First-principles data

crystal & symmetry & system & lab value & theory & remark & result \\
\hline
Fe-Rh-Pt-Al compound FeRhPtAl & Pmmm & - & - & optB88-vdW & - & V/N 14 A^3/atom \\
lanthanum yttrium aluminum oxide La₂YAl₃O₉ & Cmmm & - & - & LAK & doubtful: it includes the strain energy of another functional's geometry & E_form -3.6 eV per atom \\
lead silicide Pb₃Si & R3m & - & - & PBE & - & E_form 0.4 eV per atom \\
indium gallium nitride InGaN₂ & P3m1 & - & - & PBEsol & - & E_form -0.3 eV per atom \\
tantalum niobium carbide TaNbC & P3m1 & - & - & PBE & - & DOS within ~0.2 eV of E_F 0.291 states/eV per atom; avg. Fermi velocity v_F 3.510 10⁵ m/s \\
Pt-Co-Ni compound PtCo₂Ni & P4/mmm & - & - & PBEsol & - & magnetic moment 1.2 μ_B/atom \\
yttrium scandium indium nitride YSc₆InN₈ & C2/m & -1.5% biaxial strain in the (001) plane & - & PET-OMAD-S (machine-learned potential) & - & strain energy E_s 7.067 meV/atom; mean biaxial stress (tension positive) -6.617 GPa \\
Ag2ClBr & R-3m & -3% biaxial strain in the (0001) plane & - & PET-OMat-S (machine-learned potential) & - & V/N 23 A^3/atom \\
Zr₆CN₃ & R3 & -1.5% biaxial strain in the (0001) plane & - & r2SCAN & - & cell length a 5.590 Å; lattice constant c 15.98 Å; ρ 6.927 g/cm3; nearest-neighbor distance averaged over all atoms 2.261 Å; minimum distance from Zr to its nearest neighbors 2.256 Å; longest Zr bond length in the first coordination shell 2.312 Å \\
La-Pd-In-Ga compound LaPdInGa & Cmmm & - & - & MACE-MPA-0 (machine-learned potential) & without LO-TO splitting & ω_max(Γ) 200 cm⁻¹ \\
PbCdS2 & R3m & at 2 GPa & - & PBE & - & electron effective mass m* 0.70 mₑ \\
Sr2Ti2Sb2OF2 & I4/mmm & on the lattice of Sr2Ti2As2OF2 & - & BLYP & - & DOS within ~0.2 eV of E_F 0.431 states/eV per atom \\
magnesium cadmium telluride MgCdTe₂ & I4̄2d & +3% uniaxial strain along [001] & - & PBE & - & strain energy E_s 2.243 meV/atom; tension-positive uniaxial stress 0.729 GPa \\
cesium copper iodide CsCuI₃ & P6₃/mmc & - & - & PBEsol & - & V/N 35 A^3/atom \\
W-Mo-Co-Ru compound WMoCo₃Ru₃ & P6̄m2 & at 5 GPa & - & PBE & - & V/N 13 A^3/atom \\
Ga₂PAs & R3m & on the lattice of In2PAs & - & PBEsol & doubtful & G_VRH 31.83 GPa; E_Hill 62.90 GPa; elastic stiffness constant C11 63.94 GPa; elastic stiffness constant C12 0.34 GPa; elastic stiffness constant C13 -3.17 GPa; elastic stiffness constant C33 68.43 GPa \\
Ni-Cu-In compound Ni₃Cu₃In₂ & R3̄m & - & - & PBE & - & V/N 14 A^3/atom \\
copper indium aluminum oxide Cu₂InAlO₅ & P6₃/mmc & - & - & MACE-MPA-0 (machine-learned potential) & without LO-TO splitting & ω_max(Γ) 527 cm⁻¹ \\
hafnium disulfide & P3̄m1 & on the lattice of HfSe2 & - & PBE+D3(BJ) & - & elastic stiffness constant C33 9.14 GPa; elastic stiffness constant C44 5.22 GPa \\
barium triselenide & P4̄2₁m & -3% uniaxial strain along [100] & - & PBEsol & doubtful & static dielectric constant κ 16 \\
Ba₂PrSbO₆ & Fm3̄m & - & - & PBEsol & - & V/N 16 A^3/atom \\
Cd₄S₃Te & P3m1 & - & - & LDA & - & V/N 26 A^3/atom \\
potassium ruthenium manganese arsenide KRuMnAs₂ & I4̄m2 & - & - & PBE & doubtful: it includes the strain energy of another functional's geometry & E_form -0.4 eV per atom \\
WMo2 & P-3m1 & +1% biaxial strain in the (0001) plane, other dimensions held & - & PET-MAD-S 1.6 (machine-learned potential) & without LO-TO splitting & ω_max(Γ) 191 cm⁻¹ \\
magnesium indium aluminum oxide Mg₃InAlO₆ & R3m & - & - & r2SCAN & - & theoretical lowest direct bandgap 2.283 eV \\
MnSi2 & I4/mmm & - & - & PBE & - & energy per atom referenced to the I4/mcm structure -77.04 meV/atom; Poisson's ratio (Hill) 0.229; longitudinal wave velocity of the polycrystalline aggregate 8.254 km s⁻¹; isotropic aggregate V_S 4.895 km s⁻¹; θ_D from the mean sound velocity 708.5 K \\
Ni-Cu compound NiCu₅ & C2/m & -0.75% biaxial strain in the (001) plane & - & EAM (force field) & - & V/N 12 A^3/atom \\
Hf₂GeSiO₈ & I4̄ & - & - & HSE06@PBE & - & theoretical band gap E_g 6.6 eV \\
MnFe3 & Pmm2 & +1.6% biaxial strain in the (010) plane & - & PBEsol & - & cell length a 2.477 Å; b 3.827 Å; lattice constant c 4.285 Å; ρ 9.095 g/cm3; nearest-neighbor distance averaged over all atoms 2.386 Å; minimum distance from Mn to its nearest neighbors 2.386 Å \\
MoSSe & - & sheet & - & GFN1-xTB (tight binding) & - & theoretical lowest direct bandgap 1.372 eV \\
Ge₃Si₅ & P3m1 & - & - & CHGNet 0.3.0 (machine-learned potential) & - & V/N 22 A^3/atom \\
vanadium dioxide & I4/m & - & V2O4 (P21/c): formation enthalpy = -342 kcal/mol (298 K) & PBE+D2 & doubtful: it includes the strain energy of another functional's geometry & E_form -2.4 eV per atom \\